Simulation summary

compound & space group & case & method & heat of formation [eV/atom] \\
\hline
Zr-Pd-Ga compound Zr$_3$PdGa$_3$ & Cmcm & - & r2SCAN & -0.7 \\
Dy$_2$SbSe & Pmmn & - & r²SCAN+rVV10 & -1.7 \\
LaCuTeS & P2$_1$/c & - & r²SCANh & -1.6 \\
Fe-Pt-Ga compound Fe$_3$Pt$_4$Ga & Pmmm & - & r2SCAN & -0.4 \\
Sr$_{24}$W$_7$AsO$_{48}$ & P$\bar{1}$ & - & r²SCANh & -2.9 \\
Rb5V3O10 & P41212 & - & r²SCAN+U & -2.4 \\
MoGaGe (molybdenum gallium germanide) & P3$_2$12 & - & r2SCAN & -0.1 \\
MgSnP2 & I-42d & - & r2SCAN & -0.4 \\
Ag$_5$SiO$_4$ & Pnnm & - & HSEsol & -0.9 \\
LaAgTe$_2$ (lanthanum silver telluride) & P2$_1$/c & no spin & r²SCAN+rVV10 & -1.2 \\
LiPr$_2$(CN$_2$)$_2$F$_3$ & C2/c & - & r²SCAN+rVV10 & -2.1 \\
La2SnTe & C2/c & - & r²SCAN+rVV10 & -1.4 \\